First-principles data

When TiTaMnIr intermetallic (#216) is calculated with DFT (PBEsol) (remark: doubtful), the largest spin moment on one atom is 0.000 μB. We ran DFT (r2SCAN) on indium replacing silicon (In_{Si}) in nickel monosilicide (NiSi) (#59) (1 in 16) and found that its lattice constant a is 3.286 Å, its lattice constant b is 3.009 Å, its lattice constant c is 4.711 Å, its mean distance from the doped site to its 6 nearest neighbours is 2.511 Å and its change in volume per atom is 2.964 %. When FeCo3Pd2 intermetallic (#164) is calculated with EAM (force field) (remark: without LO-TO splitting), the highest zone-center phonon frequency is 285 cm⁻¹. When a neutral Se-on-Cd antisite (site 1 of 2) in Cd3SnSe4 (P4/mmm) (32-atom cell) is calculated with BEEF-vdW, the density of states within about 0.4 eV of the Fermi level is 0.139 states/eV per atom. We ran DFT (r2SCAN) on the (11-20) facet of Ti3CoS6 (titanium cobalt sulfide) (#148) (8.6 Å film) (remark: doubtful) and found that its density of states within about 0.2 eV of the Fermi level is 0.336 states/eV per atom, its spin polarisation near the Fermi level is -56.41 % and its largest spin moment on one atom is 1.809 μB. We ran DFT (PBEsol) on a neutral silver monovacancy (V_{Ag}) (site 2 of 4) in Ag7Cu intermetallic (#123) (32-atom cell) and found that its density of states within about 0.4 eV of the Fermi level is 0.284 states/eV per atom. We ran DFT (r2SCAN) on barium replacing cesium (Ba_{Cs}) in Cs2Ge3Te5 (#12) (1 in 6) and found that its substitution energy is -1.37 eV. We ran BLYP on the (11-20) facet of HfZr2MoC4 (hafnium zirconium molybdenum carbide) (#160) (4.8 Å film) and found that its work function is 3.01 eV. When LiZrRhSn intermetallic (#216) is calculated with N12 (remark: doubtful: it includes the strain energy of another functional's geometry), the formation energy is -0.83 eV per atom. We ran DFT (r2SCAN) on a thin film exposing the (001) face of TaNb11 intermetallic (about 15 Å thick, with Ti for the outermost Nb) and found that its density of states within about 0.2 eV of the Fermi level is 1.276 states/eV per atom. We ran MS0 on Hf3Si2 (hafnium silicide) (#127) and found that its density of states within about 0.4 eV of the Fermi level is 0.636 states/eV per atom. When the (010) facet of PbCdSnTe3 (lead cadmium tin telluride) (#44) (12.6 Å film) is calculated with DFT (PBEsol), the calculated band gap is 0.00 eV.